Simulation summary

rev-vdW-DF2 gives N2 adsorbed on Ru(0001) precovered with 3.1 Me-amd per nm² (1.59 nm² cell, Me-amd: N,N'-dimethylacetamidinate) a q_ads (Bader) of -0.42 e, a work-function difference between the surface with and without the adsorbate of 0.04 eV and a highest adsorbate normal-mode frequency (harmonic approximation) of 1991 cm^-1.